HSE06 on r²SCAN geometries predicts that an O atom (bonded to 1 In, 1 Ga and 1 Zn; 3.32 Å from the defect) at interstitial H (charge -1; as H on metal; nearest metals Zn at 1.7 Å, In at 2.0 Å, Ga at 2.7 Å, In at 3.2 Å and In at 3.3 Å) in amorphous In-Ga-Zn oxide (In:Ga:Zn = 2:1:1) (remark: such values missed their lab check; a learned potential made the glass; usually not the lowest form at this charge) has an electric quadrupole coupling constant C_Q of the O-17 nucleus of 4.96 MHz.
CCSD(T)//ωB97X-D3(BJ) predicts that the O-transfer channel of the gas-phase MoO2F2 + CO reaction leading to MoOF2 + CO2 (remark: the same calculation in ωB97M-V missed its lab check on activation energies; its basis overbinds saddles with such heavy atoms, so the barrier is probably too low) has an enthalpic barrier at 298 K from infinitely separated reactants along the triplet reaction path of 311.0 kJ mol⁻¹.
r²SCAN+rVV10 gives an anatase TiO2 supercell of 8 formula units with 4 In and 4 Sb substituting for Ti (lowest arrangement found, stress-free) (remark: this method missed its lab check; these methods wrongly put other TiO2 phases below rutile) a total-energy difference (this phase minus rutile) of 277.8 meV per formula unit.
r²SCAN+rVV10 gives the reaction NH3(g) → NH2* + H* (dissociative adsorption) at facing atoms of two dimer rows (bare Si and bare Si) on clean Si(001)-(2×1) surface (2.36 nm² cell) a ZPE correction to the activation energy relative to the adsorbed state of -0.20 eV, a zero-point vibrational energy (ZPVE) correction to the transition state energy with respect to the isolated reactants of -0.06 eV and a zero-point correction to the adsorption energy of the unreacted molecule of 0.15 eV.
r²SCAN+rVV10 gives O/RuAl(110) with 12.0 O atoms nm⁻² adsorbed on the originally clean surface (1.00 nm² cell) (remark: a rebuilt layer, which a real surface needn't reach; r2SCAN+rVV10's magnetism here may be an artefact; this coverage is unstable against its neighbours, or a lower structure was missed) a pre-modification mean Bader charge, lifted surface Al bonded to 3 added O of 1.72 e, a mean q_Bader(Al) after modification, lifted surface Al bonded to 3 added O atoms of 2.48 e, a mean bond length before surface treatment for the retained back bonds to ruthenium of a lifted surface aluminum atom binding 3 added O of 2.578 Å and an average length of the intact Al–Ru back bonds after surface modification (lifted surface Al bonded to 3 added O) of 2.618 Å.
r²SCAN+rVV10 gives a surface O atom (bonded to H and Si, and to Hf of the adsorbate; level with the adsorbate-free surface's top heavy atom) beside the adsorbed product of the step O-Hf(OiPr)3* + H2O → O-Hf(OH)(OiPr)2* + iPrOH (earlier: Hf(OiPr)4 monomer binds at O-H and loses OiPr as iPrOH) on α-cristobalite SiO2(101) with 4.9 Q³ silanols/nm² (coverage 0.61 per nm²) (remark: the product may have lower forms) an O–H bond length of 0.97 Å, an O–Si bond length of 1.66 Å and a length of the O-Hf bond to the adsorbed species of 2.41 Å.
B3LYP-D4/C-PCM gives the fourth transition state in the aqueous cleavage of the Si-O bond of Si(NHSiH3)2(OH)-OSiH3 (a cluster model of silicon oxynitride) by HF with H3O⁺ (3 further explicit waters, etchant at 1 mol/L, its parts already together, associative path; at this point: 2 H transfers) a Si–O distance to the leaving group of 1.836 Å and a modulus of the imaginary frequency ωi of 510 cm⁻¹.
r²SCAN+rVV10 predicts that Pca2₁ Hf0.5Zr0.5O2 with Sc on 3.12% and Ta on 3.12% of the cation sites (stress-free, one quasi-random Hf15Zr15ScTaO64 cell, uniform polarization reversal with the polar and spacer layers swapping roles) (remark: this method missed its lab check; another path to the same state is lower; real films switch at far lower fields) has an Ec,int from the path's maximum slope, forward direction of 15.6 MV/cm and a homogeneous-switching coercive field from the path's steepest slope, backward of 16.1 MV/cm.
PBE0-D3(BJ)//ωB97X-D3(BJ) predicts that the gas-phase dissociative electron attachment e⁻ + ScCl2(NHMe) → ScCl(NHMe) + Cl⁻ (remark: not checked against measurements) has a thermodynamic threshold (T = 0 K) of 1.81 eV.
r2SCAN predicts that the Σ57 (871)[-111] symmetric tilt grain boundary in fcc Cu (remark: a lower structure may exist; may depend on the cell's size) has a closest Cu-Cu approach of 2.29 Å.
r2SCAN predicts that an O atom (bonded to 2 In, 1 Ga and 1 Zn; 3.25 Å from the defect) at an O vacancy holding one H (charge +1; as H on metal; the missing O was bonded to 1 Ga and 3 Zn; nearest metals Zn at 1.8 Å, Zn at 1.9 Å, Zn at 2.6 Å, Ga at 3.0 Å and In at 3.4 Å) in a-InGaZnO4 (remark: such values missed their lab check; a learned potential made the glass) has an electric quadrupole coupling constant C_Q of the O-17 nucleus of 2.26 MHz and an EFG asymmetry parameter η of 0.67.
r²SCAN+rVV10 gives the reaction Si-C + HF → Si-F + H-C of one molecule with one Si-C bond in non-crystalline SiCN hydrogenated to 39 at.% H (cell formula Si36N22C28H54) (at one 1.87 Å bond picked for a low transition state, with the attacked Si bonded to 4 C, and the leaving C to 1 H and 3 Si at angles of 85°, 104° and 123° to the bond, at the transition state) (remark: the glass is a bond-switching model) an attacked-Si Bader charge of 2.75 e, a QTAIM charge of the leaving C atom of -1.92 e, a Bader charge q of the F from the incoming molecule of -0.79 e and a net Bader charge on the transferring H of 0.45 e.
HSE06 predicts that Cl/arsenene (adatom on a free-standing β-phase monolayer) has a highest stable charge state of 1 e and a q_min (stable charge states) of -1 e.
r2SCAN gives interstitial B in zinc-blende SiGe in F-43m (an ordered alloy, net spin 0 μB at charge +1 and 1 μB at charge 0, in a metastable form at charge 0) (remark: one charge is never the lowest (negative U); this method missed its lab check) a (+1/0) level relative to the valence band maximum of 0.77 eV and a (+1/0) level's depth below the conduction band minimum of 0.00 eV.
PBEsol predicts that anatase TiO2:Zn (2 Zn replacing Ti, 2 O vacancies, 8-formula-unit cell) (lowest arrangement found, stress-free, space group P21, the ideal anatase cell's axes a ≤ b) (remark: not checked against measurements; the anatase cell is probably only metastable; the anatase cell is partly reconstructed; an anion lies between two sites, so this means little; includes local shifts around the defects) has a mean polar displacement Δ_Ti along a of 0.000 Å, a b component of the average Ti polar displacement of 0.000 Å, a c component of the average Ti polar displacement of 0.016 Å and an ionic polarization calculated from formal charges of 9.4 μC cm⁻².
rev-vdW-DF2 predicts that the reaction CHC* → CH* + C* on Al/Ir-terminated IrAl(110) (remark: not checked against measurements) has an energy change of the surface reaction, each species adsorbed on its own of 1.00 eV.
rev-vdW-DF2 predicts that the MoOBr4 adsorbate on the mixed molybdenum/nitrogen termination of beta-Mo2N(001) (remark: this method missed its lab check on binding energies) has a Gibbs free energy change on adsorption (harmonic) at 200 °C and 10 Pa of -5.01 eV, a Gibbs free energy change on adsorption (harmonic) at 300 °C and 10 Pa of -4.72 eV and a Gibbs free energy change on adsorption (harmonic) at 400 °C and 10 Pa of -4.43 eV.
r²SCAN on r²SCAN+rVV10 geometries gives a Cl atom (in Cl2P; bonded to P; one of 2 alike) of reacted PCl3 (split into Cl2P (on O) and HCl (with H from the slab, with no bond to the surface)) on non-crystalline Al2O3 carrying 7.2 OH per nm² of surface (coverage 0.90 per nm²) (remark: one small patch, and a learned potential made the glass; the surface is metastable, as it has a lower form; other products may be lower) a Cl Bader charge (ground state) of -0.56 e, a Bader charge on core-ionised Cl, counting the hole's positive charge of 0.10 e, a gain in QTAIM electron population of the adsorbate due to the core hole (exaggerates the charge transfer) of 0.15 and a range (max − min) of Cl 2p3/2 shifts over like atoms in the initial-state approximation of 0.08 eV.
transition-state theory on RPBE with PBEsol's prefactor gives a single Ir adatom at a B step (with a triangular microfacet), with Ni in every second site of its edge, of Ir(111) (remark: the same calculation in r2SCAN+rVV10 missed its lab check on barriers; the adatom is metastable, as it's lower once it enters or rearranges the surface; the added element's arrangement is assumed; the prefactor is assumed, and may be tenfold off) an exchange-mediated step-descent rate per path, 25 °C of 69000 s⁻¹, an exchange-mediated step-descent rate per path, 100 °C of 2.3e+06 s⁻¹, an exchange-mediated step-descent rate per path, 250 °C of 1.3e+08 s⁻¹ and an exchange-mediated step-descent rate per path, 400 °C of 1.2e+09 s⁻¹.
r²SCAN-D4/SMD//B3LYP-D4 predicts that acid hydrolysis of the Zr–O bond in the ZrO2 cluster model Zr(OH)3-OZr(OH)3 by aqueous H3O⁺ (3 further explicit waters, etchant at 1 mol/L, hydrolysis) (remark: this method missed its lab check; the metal has fewer neighbors than in many solids, so may react far more easily than its film; the metal may hold too few waters; ωB97M-V's barriers on metals are below measured ones; forms with a further bridge, which can be much lower, were left out) has a Gibbs free energy of activation ΔG‡ at 25 °C for the greatest climb from the reactants or any previously reached minimum of 49.9 kJ mol⁻¹ and a log₁₀(k_TST/s⁻¹) per bond (25 °C, [etchant] = 1 M) of 4.1.
transition-state theory on r²SCAN+rVV10 predicts that the reaction O-H* + RuCpEt(CO)2 → O-RuEt(CO)2* + CpH (RuCpEt(CO)2 = dicarbonyl(cyclopentadienyl)(ethyl)ruthenium) on non-crystalline Ta2O5 with 4.7 surface OH groups per square nanometer (1.27 nm² cell, gas at 10 Pa) (remark: this method missed its lab check on sticking probabilities; one patch of a glass that a learned potential made; the slab has a lower form; with estimated vibrations) has a log10 of the forward prefactor in s⁻¹ at 250 °C, with the adsorbed state as the initial state of 13.0 and a lg(k/s⁻¹) for the reaction starting from the adsorbed state, 250 °C of 0.6.
optB88-vdW//r²SCAN+rVV10 gives the reaction Mo(CO)6 → Mo(CO)5* + CO* at a full inhibitor layer of methanethiol (bound by MeSH → CH3S* + ½ H2; 8.1 per nm²) on clean W(110) surface (1.48 nm² cell) (remark: not checked against measurements; other bonds change too; the inhibitors move aside, over an unknown barrier) a reaction energy with the products still adsorbed, referenced to the separated reactants of 1.42 eV.
transition-state theory on ωB97M-V//r²SCAN+rVV10 predicts that (cyclopentadienyl)tris(dimethylamido)hafnium adsorbed on a full inhibitor layer of butanoic acid (bound by nPrCOOH + OH* → C4H7O2* + H2O; 5.0 per nm²), less one molecule per cell, on amorphous HfO2 with 6.7 OH per nm² (1.19 nm² cell, gas at 10 Pa) (remark: not checked against measurements; one patch of a glass that a learned potential made; with estimated vibrations) has a log10 θeq of the intact molecule at 250 °C, neglecting reactions of -4.9.
LAK on r²SCAN geometries gives an In atom (bonded to 5 O; 3.48 Å from the defect) at interstitial H (charge -1; as H on metal; nearest metals Ga at 1.6 Å, In at 2.5 Å, In at 2.7 Å, Ga at 3.2 Å and Ga at 3.3 Å) in amorphous In-Ga-Zn-O (In:Ga:Zn = 3:2:1) (remark: such values missed their lab check, which had only other elements; a learned potential made the glass; usually not the lowest form at this charge; includes a lasting rearrangement of the glass) a ¹¹⁵In nuclear quadrupole coupling constant (C_Q) of -186 MHz.